With r²SCAN, we obtain for the neutral strontium vacancy (V_Sr) in Pt2Zr2Sr (space group No. 139) (25-atom cell, from the pure elements) a formation enthalpy of 2.5 eV.
With BEEF-vdW, we obtain for the (010) surface of Sc7Ge2Te2 (space group No. 44) (20.6 Å film) a density of states N(E) averaged over approximately E_F ± 0.2 eV of 1.087 states/eV per atom.